{"formula": "tetragonal Mn₂IrRh₂PtAl₂", "sg": "I4̄", "xc": "DFT (LDA)", "calculated band gap [eV]": 0.00}
{"formula": "bcc Mo", "case": "-0.75% biaxial strain parallel to (111)", "xc": "AM05", "calculated band gap [eV]": 0.00, "experimental value": "unstrained Mo (Im-3m): band gap = 0 eV (a metal, no gap)"}